Formula  Space group  System  Functional  Remark  Result
zinc-blende BP  F-43m  interstitial As, charge +1, no free-carrier scattering  PBEsol (partly with r²SCAN force constants) + T-matrix and Boltzmann transport  the same calculation in r2SCAN missed its lab check on dopants that give free carriers; rough, as it's largely extrapolated to long waves; from a small supercell, whose images affect the defect strongly  phonon thermal conductivity at room temperature and a defect density of 1 × 10²¹ cm⁻³ 38.5 W/m·K
w-aluminium nitride  -  Co(Al) center, q = +1, S = 5/2, n_def = 1×10²⁰ cm⁻³, without phonon–carrier scattering, orientational average  HSE06 (partly with r²SCAN force constants) + T-matrix and Boltzmann transport  the same calculation in r2SCAN missed its lab check on dopants that give free carriers; leaves out scattering by the defect's spin or reorientation  phonon thermal conductivity at room temperature with the defect's mass mismatch but unchanged force constants 217 W/m·K
diamond-cubic Ge  Fd-3m  interstitial Pt, neutral, 1e20 defects/cm³  r²SCAN + T-matrix and Boltzmann transport  this method missed its lab check  κ_L (300 K, massless defect, IFC perturbation only) 35.7 W/m·K
β-Ga2O3  C2/m  Se on O's site, threefold (two octahedral Ga neighbors) O site, charge +2, Se relaxed off the site, no free-carrier scattering, 1e20 defects/cm³, averaged over directions  PBEsol (partly with r²SCAN force constants) + T-matrix and Boltzmann transport  the same calculation in r2SCAN missed its lab check on dopants that give free carriers; the defect's scattering is probably a little low  lattice thermal conductivity κ_L at room temperature including only the force-constant perturbation of the defect 12.3 W/m·K
zinc blende Ge0.5Si0.5  -  Mg(Si) center, chemically ordered model, uncharged defects at 1E20/cm³, 2 unpaired e⁻ per defect  r²SCAN + T-matrix and Boltzmann transport  this method missed its lab check; leaves out scattering by the defect's spin or reorientation; the change in the bonds probably reaches beyond the atoms calculated; rough, as its electronic state depends on the k-points; the real, disordered material conducts heat much less well; sensitive to a small gap between the defect's levels  phonon thermal conductivity at room temperature with the defect's mass mismatch but unchanged force constants 127 W/m·K; lattice thermal conductivity κ_L at room temperature including only the force-constant perturbation of the defect 41.2 W/m·K
ZnInGaO4  R3m  Mn on In's site, ordered model, charge +1, 3 unpaired electrons, no free-carrier scattering, 1e20 defects/cm³, averaged over directions  PBEsol (partly with r²SCAN force constants) + T-matrix and Boltzmann transport  the same calculation in r2SCAN missed its lab check on dopants that give free carriers; the defect's scattering is probably a little low; leaves out scattering by the defect's spin or reorientation; the change in the bonds probably reaches beyond the atoms calculated; the real, disordered material conducts heat much less well  lattice thermal conductivity κ_L at room temperature including only the force-constant perturbation of the defect 21.0 W/m·K
c-boron nitride  -  C(i) center, defect charge -1, spin moment 1 μ_B, 1×10²⁰ defects per cm³, phonon-electron scattering not included  HSE06 (partly with r²SCAN force constants) + T-matrix and Boltzmann transport  the same calculation in r2SCAN missed its lab check on dopants that give free carriers; the defect's scattering is probably a little low; leaves out scattering by the defect's spin or reorientation; from a small supercell, whose images affect the defect strongly  LTC at room temperature with a 20 nm boundary MFP 56.5 W/m·K; LTC at room temperature with a 100 nm boundary MFP 135 W/m·K; LTC at room temperature with a 1000 nm boundary MFP 245 W/m·K
wurtzite GaN  P63mc  Ce on Ga's site, charge +1, no free-carrier scattering, 1e20 defects/cm³, averaged over directions  HSE06 (partly with r²SCAN force constants) + T-matrix and Boltzmann transport  the same calculation in r2SCAN missed its lab check on dopants that give free carriers  phonon thermal conductivity at room temperature with the defect's mass mismatch but unchanged force constants 145 W/m·K